Simulation summary

Fe2P-type palladium silicide, dilute-limit Al incorporation; r2SCAN (remark: it replaces Si); heat of solution at saturation -0.01 eV; change of volume 2.0 Å³ per solute atom
hexagonal Ta3GaC2 (P6_3/mmc), dilute-limit Ti incorporation; r2SCAN (remark: it replaces Ta); heat of solution at saturation -0.18 eV; change of volume -1.8 Å³ per solute atom